compound, symmetry, method, result
antiperovskite SnFe3N, -, r2SCAN meta-GGA, Fe 3d partial density of states at the Fermi level per eV per Fe atom 0.75; Sn 5s partial density of states at the Fermi level per eV per Sn atom 0.18; Sn 5p partial density of states at the Fermi level per eV per Sn atom 0.17; N 2p partial density of states at the Fermi level per eV per N atom 0.14
Co3Fe, No. 2, r2SCAN meta-GGA, ρλ along the worst axis 7.60 ×10⁻¹⁶ Ω m²; charge-current spin polarization P_j 61 %
RbOH·H2O, No. 36, r2SCAN meta-GGA, bulk modulus 25 GPa
PdCdLa2O6, No. 14, r2SCAN meta-GGA, electron effective mass m_e* along the b direction 1.5 m_e; effective mass of electrons at an angle of 11° to the normal of the ab plane 1.6 m_e; electron effective mass in a direction tilted 11 degrees from the a axis 2.1 m_e
Rb3Y3ThTe8, R-3m, r2SCAN+rVV10, per-atom electron population of the occupied Te(5s) states 1.7; DOS-weighted average of E − E_VBM over occupied Te 5s states -9.94 eV; per-atom electron population of the occupied Te(5p) states 4.7; DOS-weighted average of E − E_VBM over occupied Te 5p states -1.56 eV
InCuCa, No. 62, r2SCAN meta-GGA, E_f -0.37 eV atom⁻¹
Ni2MgSc2, No. 71, r2SCAN meta-GGA, reflectance at a wavelength of 450 nm 49 %; reflectance at a wavelength of 550 nm 51 %; reflectance at a wavelength of 633 nm 56 %; reflectance at a wavelength of 650 nm 55 %
AuFeBr4, No. 112, r2SCAN+U+rVV10, ⟨q_Bader⟩(Fe) 1.39 e; ⟨q_Bader⟩(Au) 0.29 e; ⟨q_Bader⟩(Br) -0.42 e
Y2As4O9, P-1, HSE06 hybrid DFT, calculated energy band gap 4.38 eV
Sc5MgCu4, P4/mmm, r2SCAN meta-GGA, CIELAB lightness L* 75; CIELAB a* -2; b* coordinate in CIELAB colour space 18; CIELAB chroma C* 18
KMoSbO5, P21/c, r2SCAN meta-GGA, G 16.1 GPa; elastic modulus 40.6 GPa; Poisson ratio (ν) 0.26; calculated density 3.94 g cm⁻³; bulk modulus B 26.2 GPa; universal anisotropy index A^U 0.99
PuCuBr6, No. 12, HSE06 hybrid DFT, calculated energy band gap 1.76 eV
Sr2GdMoO6, P21/c, r2SCAN+U, electric field gradient V_zz at Sr -3.48 ×10²¹ V/m²; Sr quadrupolar asymmetry parameter η_Q 0.53; magnitude of e²qQ/h at the Sr site 25.7 MHz; maximum strontium nuclear quadrupole resonance (NQR) frequency 4.18 MHz; electric field gradient V_zz at Gd 7.69 ×10²¹ V/m²; Gd quadrupolar asymmetry parameter η_Q 0.51
Zn2Pd3Mn, No. 123, r2SCAN meta-GGA, E_f -0.58 eV atom⁻¹
Ag6CuSe4, I-42m, r2SCAN meta-GGA, absorption cross section per unit volume of a small sphere in water from 400 to 700 nm 9.7 μm²/μm³; absorption cross section per unit volume of a small sphere in water from 700 to 1350 nm 11 μm²/μm³
LaCuTa2O7Cl, P4/mmm, r2SCAN meta-GGA, bulk modulus 165 GPa